DFT results

Sr2MnZnO2Te2 (space group Cm) / DFT (r2SCAN) / average of the 3 shortest interatomic distances from the Te site: 2.683 Å
Cs2AcLaTeS3 (space group Pm) / DFT (r2SCAN) / average of the 3 shortest interatomic distances from the Te site: 3.267 Å
TaNbCTe2 (space group C2/m) / r²SCAN+D3(BJ) / average of the 3 shortest interatomic distances from the Te site: 2.817 Å
SnPtTe4 (space group P2/m) / DFT (r2SCAN) / average of the 3 shortest interatomic distances from the Te site: 2.903 Å
HgSb2Te2Cl2 (space group C2/m) / DFT (r2SCAN) / average of the 3 shortest interatomic distances from the Te site: 2.936 Å
CsRb2Ir3Te6 (space group Cm) / hybrid DFT (HSE06) / average of the 3 shortest interatomic distances from the Te site: 2.692 Å